Simulation summary

1. Fe₄Co [Fmmm]: DFT (PBE) computed band gap E_g 0.00 eV
2. diboron trioxide [R-3c], biaxial ε_∥ = +1%, (0001) plane: rev-vdW-DF2 electron effective mass 0.66 m0
3. TaSi₅C₆ [P31m]: GFN1-xTB (tight binding) bulk elastic modulus 187 GPa
4. ordered Sn₂.₂₅Si₀.₇₅O₄ [C222]: r2SCAN meta-GGA (remark: doubtful) directional harmonic mean hole mass ⟨1/m_h*⟩⁻¹ 1.677 m0